[r2SCAN] ZrAg2Au (space group I4/mmm): elastic Debye temperature = 232.8 K
[PBEsol] Na4BaP2 (space group R-3m): elastic Debye temperature = 296.8 K